{"formula": "SiO₂", "sg": "I4₁/amd", "xc": "BKS (force field)", "remark": "doubtful", "energy relative to the C2/c phase [meV atom⁻¹]": -75.79}